Calculated properties

With vdW-DF, we obtain for Al at the Mg position (Al_Mg) in MgYZn₄ in P6/mmm (substituted fraction x = 1/6) a near-Fermi-level density of states (DOS, window half-width ≈ 0.4 eV) of 0.457 states/eV per atom.

With DFT-HSE06, we obtain for Ta at the Hf position (Ta_Hf) in Ga₆HfPt in R3̄m (doped with 25% tantalum) a near-Fermi-level density of states (DOS, window half-width ≈ 0.4 eV) of 0.228 states/eV per atom.